When the neutral point defect Vac_Y (next to 1 P, 2 Pt and 3 Se) in rhombohedral Y8Pt3PSe4 in R-3m, rhombohedral (32-atom cell, from the pure elements) is calculated with GGA-PBEsol, the formation energy is 3.11 eV.

When the neutral point defect Vac_Rb in orthorhombic RbHg2F5 in Immm, orthorhombic (32-atom cell, from the pure elements) is calculated with PET-OMat-S (machine-learned potential), the formation energy is 5.23 eV.

We ran r2SCAN+SOC on the neutral point defect Vac_Te (7-fold site) in orthorhombic Sc7Ge2Te2 in Imm2, orthorhombic (33-atom cell, from the pure elements) (remark: doubtful: it includes the strain energy of another functional's geometry) and found that its formation energy is 3.87 eV.

We ran r²SCAN on a neutral Mo vacancy in ZnMoN2 in P63mc (32-atom cell, from the pure elements) and found that its formation energy is 7.00 eV.

We ran r²SCAN on the neutral point defect Vac_Te in tetragonal BeGaAlTe4 in I-4, tetragonal (35-atom cell, from the pure elements) and found that its formation energy is 2.57 eV.

When a neutral O interstitial in YNi3Zn2 in Cmmm (36-atom cell, from the pure elements) is calculated with r²SCAN, the formation energy is -1.64 eV.

We ran HSE on a neutral As vacancy in La6Sb3As2Te in C2/m (36-atom cell, from the pure elements) (remark: doubtful: it includes the strain energy of another functional's geometry) and found that its formation energy is 4.07 eV.

We ran r2SCAN+rVV10 on the neutral point defect Mo_Pt (site 5 of 5) in tetragonal MoCoPt14 in P4/mmm, tetragonal (32-atom cell, from the pure elements) (remark: doubtful: it includes the strain energy of another functional's geometry) and found that its formation energy is -0.88 eV.